Simulation summary

In7Ge2 (P-31m) by r²SCAN -> calculated energy gap 0.00 eV
spinel AgIn5S8 by DD-r2SCANH with spin-orbit coupling -> energy by which the lowest direct gap exceeds the band gap with the DD-r2SCANH functional 0.05 eV